DFT results

Task: estimate the LDA on rescaled PBEsol geometries result for the densely packed step exposing a triangular microfacet (step B) on the (111) facet of platinum (space group Fm-3m, No. 225) (obtained from the unreconstructed stepped (221) surface with single-layer steps and 8.0 Å terraces) (remark: the same calculation in r2SCAN+rVV10 missed its lab check).
Answer: ledge formation energy per edge repeat unit 381 meV and step formation energy β per unit length 138.2 meV/Å